Calculated properties

| formula | space group | method | remark | E_mix (ref. Fe5Al3 and Ni5Al3, both Cmmm) [meV atom⁻¹] |
|---|---|---|---|---|
| Fe2Ni3Al3 | Amm2 | MS-PBEl | doubtful: it includes the strain energy of another functional's geometry | -42.81 |